First-principles data

* amorphous In-Ga-O with In:Ga = 1:5, In atom (neighbours O at 2.10, 2.11, 2.17, 2.18, 2.23 and 2.64 Å; nearest metal In at 3.24 Å; 3.74 Å from the defect) at an O vacancy holding one H (charge 0; as H on metal; the missing O was bonded to 1 In and 2 Ga; nearest metals Ga at 1.8 Å, Ga at 2.0 Å, In at 2.1 Å, Ga at 3.6 Å and Ga at 3.6 Å): LAK on r2SCAN geometries (remark: not checked against measurements; a learned potential made the glass; it may ionize in a larger cell; the isotropic part lacks core polarization; this form is never the stable one in HSE06) ¹¹⁵In hyperfine tensor average (Axx + Ayy + Azz)/3 101 MHz, ¹¹⁵In hyperfine interaction along the principal axis of weakest coupling 99.0 MHz, middle eigenvalue of the In-115 hyperfine matrix (ordered by magnitude) 99.0 MHz, principal hyperfine parameter Aii of ¹¹⁵In (largest in magnitude) 105 MHz
* amorphous In-Zn-O with In:Zn = 2:1, In atom (neighbours O at 2.08, 2.11 and 2.14 Å; nearest metal In at 3.39 Å; 2.0 Å from the defect) with the most spin in its sphere at an O vacancy (charge +1; the missing O was bonded to 3 In; nearest metals In at 2.0 Å, In at 2.1 Å, In at 2.9 Å, In at 3.2 Å and In at 3.7 Å): HSE06 on r2SCAN geometries (remark: not checked against measurements; a learned potential made the glass; it may ionize in a larger cell; this method's Ga and In couplings were 30 to 70% too small in two measured radicals; the isotropic part lacks core polarization; this form is never the stable one in HSE06) ¹¹⁵In hyperfine tensor average (Axx + Ayy + Azz)/3 4203 MHz, ¹¹⁵In hyperfine interaction along the principal axis of weakest coupling 4135 MHz, middle eigenvalue of the In-115 hyperfine matrix (ordered by magnitude) 4140 MHz, principal hyperfine parameter Aii of ¹¹⁵In (largest in magnitude) 4334 MHz
* a-In–Ga–Zn–O with cation ratio In:Ga:Zn = 5:1:3, In atom (neighbours O at 2.10, 2.13, 2.16, 2.17 and 2.37 Å; nearest metal Zn at 3.14 Å; 4.16 Å from the defect) at an O vacancy (charge +1; the missing O was bonded to 3 In and 1 Zn; nearest metals Zn at 1.8 Å, In at 2.1 Å, In at 2.2 Å, In at 2.8 Å and Zn at 3.0 Å): LAK on r2SCAN geometries (remark: not checked against measurements; a learned potential made the glass; it may ionize in a larger cell; the isotropic part lacks core polarization; this form is never the stable one in HSE06) ¹¹⁵In hyperfine tensor average (Axx + Ayy + Azz)/3 137 MHz, ¹¹⁵In hyperfine interaction along the principal axis of weakest coupling 136 MHz, middle eigenvalue of the In-115 hyperfine matrix (ordered by magnitude) 136 MHz, principal hyperfine parameter Aii of ¹¹⁵In (largest in magnitude) 140 MHz
* a-In–Ga–Zn–O with cation ratio In:Ga:Zn = 4:2:3, In atom (neighbours O at 2.06, 2.07, 2.23 and 2.26 Å; nearest metal In at 2.89 Å; 2.14 Å from the defect) with the most spin in its sphere at an O vacancy (charge +1; the missing O was bonded to 3 In; nearest metals In at 2.1 Å, In at 2.1 Å, In at 2.5 Å, Zn at 2.9 Å and In at 3.3 Å): r²SCAN (remark: not checked against measurements; a learned potential made the glass; it may ionize in a larger cell; this method's Ga and In couplings were 30 to 70% too small in two measured radicals; the isotropic part lacks core polarization; this form is never the stable one in HSE06) ¹¹⁵In hyperfine tensor average (Axx + Ayy + Azz)/3 1911 MHz, ¹¹⁵In hyperfine interaction along the principal axis of weakest coupling 1872 MHz, middle eigenvalue of the In-115 hyperfine matrix (ordered by magnitude) 1880 MHz, principal hyperfine parameter Aii of ¹¹⁵In (largest in magnitude) 1980 MHz